Within PBE0, Hf4Zr2Ni3Pt3Ge6 in Pmm2 (remark: doubtful: it includes the strain energy of another functional's geometry) is found to have an energy of mixing ΔE_mix (reference states: Zr₂NiPtGe₂ and Hf₂NiPtGe₂, both in space group P-4m2) of -1.981 meV per atom.